First-principles data

1. Pt₅InSi (113) (P4/mmm): r2SCAN work function φ 5.0 eV
2. SmPt2Si2 (P4/nmm), (111) surface: r2SCAN work function φ 4.2 eV